Within r2SCAN meta-GGA, PaPd6Cu [P4/mmm] is found to have a L* value of 76, an a* of 3, a CIELAB b* of -3 and a metric chroma C*_ab of 5.

tetragonal BaCa3Pt [I4mm, No. 107] was studied in r2SCAN+rVV10, where its L* value equals 80, its a* equals 0.00, its CIELAB b* equals 8 and its metric chroma C*_ab equals 8.

ScHfNiPt [F-43m] was studied in r2SCAN meta-GGA, where its L* value equals 69, its a* equals 2, its CIELAB b* equals 6 and its metric chroma C*_ab equals 7.

Within r2SCAN meta-GGA, tetragonal NiAu2Zn5 [I4/mmm, No. 139] is found to have a L* value of 79, an a* of 1, a CIELAB b* of -3 and a metric chroma C*_ab of 3.

tetragonal Sr2Pd4InSn3 [P-4m2, No. 115] was studied in r2SCAN meta-GGA, where its L* value equals 86, its a* equals -3, its CIELAB b* equals 20 and its metric chroma C*_ab equals 20.

monoclinic VMo4 [C2/m, No. 12] was studied in r2SCAN meta-GGA, where its L* value equals 81, its a* equals -1, its CIELAB b* equals 2 and its metric chroma C*_ab equals 2.

NbPdGa [P63/mmc] was studied in r2SCAN meta-GGA, where its L* value equals 81, its a* equals 0.00, its CIELAB b* equals 6 and its metric chroma C*_ab equals 6.

Within r2SCAN meta-GGA, hexagonal Mg10Ag3Ga3 [P-62m, No. 189] is found to have a L* value of 91, an a* of 1, a CIELAB b* of -1 and a metric chroma C*_ab of 1.